We ran r2SCAN+rVV10 on Sn2VS3Te3 [P3m1] and found that its density of states within about 0.2 eV of the Fermi energy is 0.473 states/eV per atom, its spin polarisation in the vicinity of the Fermi level is 43.25 % and its maximum atom-resolved spin moment is 1.743 μB.
We ran PBEsol+D3(BJ) on CsTlHg2Sb2 [P-3m1] and found that its calculated energy band gap is 0.00 eV.
When La3CuZrS7 [P63] is calculated with r2SCAN meta-GGA, the minimum optical phonon frequency ω_min at the Γ point (imaginary modes negative) is 26.68 1/cm, the average ε_∞ is 6.702, the static refractive index n(0) averaged over directions is 2.589 and the extraordinary minus ordinary refractive index is -0.129.
We ran PET-OMAD-S (machine-learned potential) on SrRu2GeAs [Fmm2] (atomic ordering with I4mm symmetry) and found that its volume per atom is 18.7 Å^3/atom.
We ran r2SCAN+rVV10 on Ti2ZrMoTe8 [P2/m] and found that its density of states within about 0.4 eV of the Fermi energy is 0.394 states/eV per atom, its spin polarisation in the vicinity of the Fermi level is 19.03 % and its maximum atom-resolved spin moment is 1.940 μB.
When LaCoIr [Imma] (at 20 GPa) is calculated with GGA-PBEsol, the density of states within about 0.2 eV of the Fermi energy is 0.913 states/eV per atom.
We ran DFT-LDA on Sr5Ag [P4/mmm] ((100) in-plane biaxial strain of +2%) and found that its density of states within about 0.2 eV of the Fermi energy is 1.112 states/eV per atom and its average in-plane stress (tensile positive) is 1.081 GPa.
When Mg4ScAlO7 [P63/mmc] is calculated with r2SCAN meta-GGA, the calculated direct band gap is 4.223 eV.